Formula, Method, Calculated minimum vertical band gap [eV], observed
alpha-magnesium chloride, SOGGA11-X, 8.910, band gap 9.2 eV